Within r2SCAN, ordered Mg0.5Cd0.5S0.5Te0.5 in No. 25 (-3% biaxial strain parallel to (001)) is found to have a largest Te–ligand distance in the first coordination shell of 2.779 Å and a strain perpendicular to the (001) plane of 4.285 %.
Bi3Y3La3Te2Se in No. 8 (external pressure of 1 GPa) was studied in r2SCAN, where its largest Te–ligand distance in the first coordination shell equals 3.246 Å and its dilatation ΔV/V equals -1.619 %.
ordered PbCdS1.5Te0.5 in No. 8 (+0.8% strain applied along the [010] axis) was studied in HSE06, where its largest Te–ligand distance in the first coordination shell equals 3.452 Å and its average transverse strain equals -0.295 %.
Within r2SCAN, Ca4SeTe3 in Cmmm (-3% uniaxial strain along [010]) is found to have a largest Te–ligand distance in the first coordination shell of 3.216 Å and an average transverse strain of 0.452 %.
Within HSE06, Zn2CdSeTe2 in No. 3 (+2.4% strain applied along the [010] axis) is found to have a largest Te–ligand distance in the first coordination shell of 2.858 Å and an average transverse strain of -0.793 %.
ordered Mg0.5Cd0.25Zn0.25Te in No. 8 (-1.5% strain applied along the [010] axis) was studied in r2SCAN, where its largest Te–ligand distance in the first coordination shell equals 2.834 Å and its average transverse strain equals 0.463 %.
Sn2TiSe4Te2 in C2/m (at 6 GPa) was studied in rVV10, where its largest Te–ligand distance in the first coordination shell equals 2.932 Å and its dilatation ΔV/V equals -13.96 %.
W4SeTe7 in Cm (-0.8% uniaxial strain along [001]) was studied in r2SCAN+rVV10, where its largest Te–ligand distance in the first coordination shell equals 2.730 Å and its average transverse strain equals 0.159 %.
Sr5Se4Te in Immm (+3.6% uniaxial strain along [001]) was studied in r2SCAN, where its largest Te–ligand distance in the first coordination shell equals 3.334 Å and its average transverse strain equals -0.890 %.
ZnAl2SeTe3 in P1 (-0.75% uniaxial strain along [001]) was studied in r2SCAN, where its largest Te–ligand distance in the first coordination shell equals 2.663 Å and its average transverse strain equals 0.193 %.
SbNTe in P21/c (+1% biaxial strain in the (001) plane) was studied in rVV10, where its largest Te–ligand distance in the first coordination shell equals 2.948 Å.
Al2CdSeTe3 in No. 1 (+1.5% strain applied along the [010] axis) was studied in r2SCAN, where its largest Te–ligand distance in the first coordination shell equals 2.848 Å and its average transverse strain equals -0.466 %.
Within r2SCAN, ordered Cd0.25Mg0.75S0.5Te0.5 in No. 6 (-0.75% biaxial strain parallel to (001)) is found to have a largest Te–ligand distance in the first coordination shell of 2.802 Å and a strain perpendicular to the (001) plane of 0.555 %.
PdAlTe4 in C2/m (-0.8% biaxial strain in the (001) plane) was studied in r2SCAN, where its largest Te–ligand distance in the first coordination shell equals 2.773 Å.
Within r2SCAN, SnGe5S2Te4 in No. 8 (+1% strain applied along the [100] axis) is found to have a largest Te–ligand distance in the first coordination shell of 3.481 Å and an average transverse strain of -0.076 %.